{"compound": "LaOH", "space_group": "R-3m", "system": "(11-20) surface, 6.0 Å film", "method": "HSE06", "calculated E_g [eV]": 3.31}
{"compound": "In3Ga3SeTe5", "space_group": "No. 8", "method": "r2SCAN+D3(BJ)", "effective mass of electrons [m0]": 0.21}
{"compound": "Ca2O2Cl3", "space_group": "C2/m", "method": "PBEsol", "formation enthalpy [eV atom⁻¹]": -1.93}
{"compound": "In2Al5P3As4", "space_group": "No. 160", "system": "silicon at the phosphorus position (SiP) (next to 4 Al), 1 out of 9", "method": "LDA", "remark": "doubtful: the moment doesn't fit the electron count, so bands are partly filled on this k-mesh", "net μ_spin per cell [μ_B]": 0.896, "maximum site-projected spin moment [μ_B]": 0.234}
{"compound": "Ti4GaSn", "space_group": "No. 187", "method": "PET-OMAD-S (machine-learned potential)", "elastic stiffness c44 [GPa]": 54.50, "VRH Poisson's ratio": 0.304, "longitudinal acoustic velocity (polycrystalline average) [km/s]": 5.604, "v_t (polycrystal) [km/s]": 2.975, "elastic-constant Debye temperature T_D [K]": 387.0}
{"compound": "PdCuAl2", "space_group": "No. 123", "system": "platinum at the copper position (PtCu), 1 out of 8", "method": "optB88-vdW", "remark": "doubtful: it includes the strain energy of another functional's geometry", "energy of substitution [eV]": -1.68}
{"compound": "Sn4S2OSe3Te2", "space_group": "No. 6", "method": "r2SCAN+rVV10", "density [g cm⁻³]": 5.677, "mean nearest-neighbor separation [Å]": 2.571, "cell length a [Å]": 6.469, "b [Å]": 3.778, "lattice parameter c [Å]": 12.53, "β (conventional cell) [degrees]": 90.69}
{"compound": "Mg2CdY3Cu3", "space_group": "No. 38", "method": "LDA", "mean density of states in a window of roughly ±0.4 eV centred on E_F [states/eV per atom]": 0.805}
{"compound": "CdHgO2", "space_group": "No. 166", "system": "(11-20) facet, 3.5 Å thick layer", "method": "TPSS", "remark": "doubtful: it includes the strain energy of another functional's geometry", "surface energy γ [J/m²]": 0.29}
{"compound": "magnesium dicarbide (MgC2)", "space_group": "No. 136", "system": "(100) facet, 3.9 Å thick layer", "method": "PBEsol", "electron affinity χ [eV]": 3.36}
{"compound": "magnesia (MgO)", "space_group": "No. 186", "system": "(10-10) facet, 11.3 Å thick layer", "method": "r2SCAN", "electron affinity χ [eV]": 2.68, "measured": "MgO (Fm-3m): electron affinity 1 eV"}
{"compound": "FePt4Pd4", "space_group": "No. 139", "method": "PBEsol", "lowest optical-branch frequency at the BZ center (negative for an imaginary mode) [cm^-1]": 96.14}
{"compound": "beta-indium(II) selenide", "system": "molybdenum at the indium position (MoIn), 1 out of 16", "method": "r2SCAN+D3(BJ)", "cell length a [Å]": 4.026, "lattice parameter c [Å]": 16.86, "average distance from the impurity site to the 4 nearest atoms [Å]": 2.560, "change in cell volume per atom [%]": -0.790}
{"compound": "Y4Rh3Pt", "space_group": "No. 123", "system": "neutral rhodium vacancy (VRh) (site 1 of 3), cell size N_atoms = 32", "method": "PBEsol", "mean density of states in a window of roughly ±0.4 eV centred on E_F [states/eV per atom]": 0.515}
{"compound": "CoPd", "space_group": "No. 164", "method": "r2SCAN", "mean density of states in a window of roughly ±0.2 eV centred on E_F [states/eV per atom]": 0.919, "degree of spin polarisation around E_F [%]": -60.53, "maximum site-projected spin moment [μ_B]": 2.089, "measured": "CoPd (phase not stated): ordered moment 2 μB (for Co, neutron diffraction)"}
{"compound": "Hf5Ti3C8", "space_group": "No. 12", "method": "PBEsol", "volume [Å3/atom]": 12.1}